First-principles data

| Compound | Symmetry | System | Method | Theoretical band gap [eV] | experimental value |
|---|---|---|---|---|---|
| Y2AuCu | Pmc21 | - | HSEsol | 0.00 | - |
| orthorhombic niobium tin gold carbide Nb8Sn3AuC4 | Imm2 | at 3 GPa | PBEsol | 0.00 | - |
| cubic tantalum germanide Ta7Ge | Pm-3 | on the lattice of V7Ge | HSE06 | 0.00 | - |
| rhombohedral Al3 In2 N1 P4 | R3m | on the lattice of Ga2Al3NP4 | GW (G₀W₀@HSE06) | 0.87 | - |
| C6H11F6N2P | P21/c | - | DSH | 8.61 | - |
| monoclinic lutetium molybdenum carbide Lu2Mo2C3 | C2/m | -0.75% biaxial strain in the (001) plane | OFR2 | 0.00 | - |
| orthorhombic hafnium titanium oxide Hf3TiO8 | Cmmm | - | GW (G₀W₀@r2SCAN) | 3.17 | - |
| CsCl-type VRu | - | at 16 GPa | SCAN | 0.00 | VRu (CsCl type, Pm-3m) at ambient pressure: band gap = 0 eV (a metal, no gap) |
| tetragonal intermetallic SrMg2Ag2 | I4/mmm | on the lattice of SrMg2Zn2 | HISS | 0.00 | - |
| tetragonal As1 Ca1 H1 Mn1 | P4/nmm | at 5 GPa | PBEsol | 0.00 | - |
| tetragonal intermetallic CrMnPd6 | P4/mmm | on the lattice of CrMnNi6 | GAM | 0.00 | - |
| orthorhombic calcium ruthenium oxide Ca2RuO4 | Cmce | at 8 GPa | BLYP | 0.00 | - |
| monoclinic intermetallic Rh6PtCu | C2/m | - | HSE06 | 0.00 | - |
| Cd3Hg2S4Te | Imm2 | - | revPBE0 | 1.45 | - |
| tetragonal intermetallic Sc2TiCu | P4/mmm | - | vdW-DF3-opt2 | 0.00 | - |
| orthorhombic Ge2 Ni3 Ru1 Si2 | Amm2 | -2% uniaxial strain along [010] | r²SCAN | 0.00 | - |